Calculated properties

With HSE, we obtain for HfZrO4 [P-4m2] (at 10 GPa) a calculated band-gap energy of 5.6 eV.
With HSE, we obtain for AgGa4AlS8 [P-42m] (on the lattice of AgGa4AlSe8) (remark: without LO-TO splitting) a maximum zone-center phonon frequency (no LO-TO splitting) of 427 cm-1.
Calculations on RbCuCl2 [No. 129] with r²SCAN yield an electron effective mass of 0.35 mₑ.
With SevenNet-0 (machine-learned potential), we obtain for TaNbC2 [R3m] a lowest Γ-point phonon frequency excluding acoustic modes (imaginary reported as negative) of 127.5 cm-1.
With GGA-PBEsol, we obtain for Hg7Se5Te2 [No. 160] (remark: doubtful; metallic, and in good metals electrons carry most of the heat; the lattice part leaves out scattering by electrons, so may be too high) a κ_L along the c axis at 300 K of 0.926 W/m-K.
Calculations on In4AlAs4Sb [No. 160] (+2.25% shear strain between [1-100] and [11-20]) with r²SCAN yield a lowest Γ-point phonon frequency excluding acoustic modes (imaginary reported as negative) of 32.08 cm-1.
Calculations on KN3 [P4/mmm] (on the lattice of RbN3) with r²SCAN yield a mean NN distance of 1.661 Å and a ⟨d⟩ from the K site to its 8 NNs of 3.092 Å.
Calculations on Sr4InGa5Si2 [Imm2] (on the lattice of Ba4InGa5Si2) with r²SCAN yield a mean density of states in a window of roughly ±0.4 eV centred on E_F of 0.347 states/eV per atom.
With LDA, we obtain for Pb4ZnS2Te3 [R3m] a volume of 34 Å3/atom.
Calculations on SrZnSi [P63/mmc] with GGA-PBEsol yield a ρ × λ parallel to the c axis of 116.7 10⁻¹⁶ Ω m².
Calculations on CoNiW2As4 [No. 164] with GGA-PBEsol yield a compression modulus of 193 GPa.
Calculations on Sc2NiSb [No. 38] with r²SCAN yield a mean density of states in a window of roughly ±0.2 eV centred on E_F of 0.512 states/eV per atom and an average band velocity magnitude at E_F of 3.228 10⁵ m/s.
Calculations on Ge5STe4 [No. 12] with GGA-PBEsol (remark: doubtful: the gap is so narrow that the bands may be crossed or inverted) yield a calculated lowest direct bandgap of 0.186 eV.
With r2SCAN+SOC, we obtain for BaPt2Zn2 [No. 139] (at 3 GPa) a volume of 20 Å3/atom.
With r2SCAN+D3(BJ), we obtain for PtSeTe [No. 164] (-0.75% uniaxial strain along [1-100]) (remark: without LO-TO splitting) a maximum zone-center phonon frequency (no LO-TO splitting) of 210 cm-1.
With r²SCAN, we obtain for PdCoO2 delafossite (+1.6% biaxial strain in the (10-10) plane) a volume of 10 Å3/atom.